formula	space group	method	result
Zr6CrAl2	P-62m, No. 189	DFT-r2SCAN	average Bader charge of Zr 0.77 e; average Bader charge of Cr -1.67 e; average Bader charge of Al -1.48 e
Rb2PtSb2	Cmcm, No. 63	r2SCAN+rVV10	average Bader charge of Rb 0.75 e; average Bader charge of Pt -0.85 e; average Bader charge of Sb -0.33 e
Hf2RuZn	P4/mmm, No. 123	DFT-r2SCAN	average Bader charge of Hf 1.43 e; average Bader charge of Ru -1.93 e; average Bader charge of Zn -0.94 e
Ti5AlSb3	P63/mcm	DFT-r2SCAN	average Bader charge of Ti 1.01 e; average Bader charge of Al -0.60 e; average Bader charge of Sb -1.48 e
Ga7Te10	R32, No. 155	r2SCAN+rVV10	average Bader charge of Ga 0.65 e; average Bader charge of Te -0.46 e
Pt5Zn	Cmmm	DFT-r2SCAN	average Bader charge of Pt -0.16 e; average Bader charge of Zn 0.82 e
Li3P7	P212121	DFT-r2SCAN	average Bader charge of Li 0.89 e; average Bader charge of P -0.38 e
Bi3Te	Pmmn, No. 59	r2SCAN+rVV10	average Bader charge of Bi 0.15 e; average Bader charge of Te -0.44 e
Li4FeP6O18	P1, No. 1	r2SCAN+U	average Bader charge of Li 0.92 e; average Bader charge of Fe 1.56 e; average Bader charge of P 3.86 e; average Bader charge of O -1.58 e
AuZn4	I4/m, No. 87	DFT-r2SCAN	average Bader charge of Au -0.92 e; average Bader charge of Zn 0.23 e
NiRh3Ir	P-1, No. 2	DFT-r2SCAN	average Bader charge of Ni 0.24 e; average Bader charge of Rh -0.02 e; average Bader charge of Ir -0.19 e
Zn2GeS4	I-42m	DFT-r2SCAN	average Bader charge of Zn 0.97 e; average Bader charge of Ge 1.44 e; average Bader charge of S -0.84 e
Y2Pd5Ge2	P4/mmm, No. 123	DFT-r2SCAN	average Bader charge of Y 1.78 e; average Bader charge of Pd -0.63 e; average Bader charge of Ge -0.22 e
Tl2SrF8	C2/m, No. 12	DFT-r2SCAN	average Bader charge of Tl 1.99 e; average Bader charge of Sr 1.76 e; average Bader charge of F -0.72 e
Zr6NiSi2	P-62m, No. 189	DFT-r2SCAN	average Bader charge of Zr 1.01 e; average Bader charge of Ni -2.07 e; average Bader charge of Si -1.99 e
MoNi2Pt2	C2/m, No. 12	DFT-r2SCAN	average Bader charge of Mo 1.08 e; average Bader charge of Ni 0.08 e; average Bader charge of Pt -0.62 e
HfZr2Ga9	P4/mmm	DFT-r2SCAN	average Bader charge of Hf 1.33 e; average Bader charge of Zr 1.31 e; average Bader charge of Ga -0.44 e
Ti2TaNi9	P4/mmm, No. 123	DFT-r2SCAN	average Bader charge of Ti 1.47 e; average Bader charge of Ta 1.35 e; average Bader charge of Ni -0.48 e
Rb2EuCl4	I4/mmm, No. 139	r2SCAN+rVV10	average Bader charge of Rb 0.89 e; average Bader charge of Eu 1.55 e; average Bader charge of Cl -0.83 e
ScZrC	C2/m, No. 12	DFT-r2SCAN	average Bader charge of Sc 1.47 e; average Bader charge of Zr 0.83 e; average Bader charge of C -2.31 e
NaHoNiWO6	P2_1, No. 4	r2SCAN+U	average Bader charge of Na 0.89 e; average Bader charge of Ho 2.22 e; average Bader charge of Ni 1.38 e; average Bader charge of W 3.16 e; average Bader charge of O -1.27 e
C9H14N2O2S2	P-1, No. 2	r2SCAN+rVV10	average Bader charge of C 0.43 e; average Bader charge of H 0.07 e; average Bader charge of O -1.19 e; average Bader charge of N -1.25 e; average Bader charge of S 0.01 e
CoInGa2	Cmcm, No. 63	DFT-r2SCAN	average Bader charge of Co -0.56 e; average Bader charge of In 0.43 e; average Bader charge of Ga 0.07 e
MgNi2In2	Pmmn, No. 59	DFT-r2SCAN	average Bader charge of Mg 1.56 e; average Bader charge of Ni -0.86 e; average Bader charge of In 0.07 e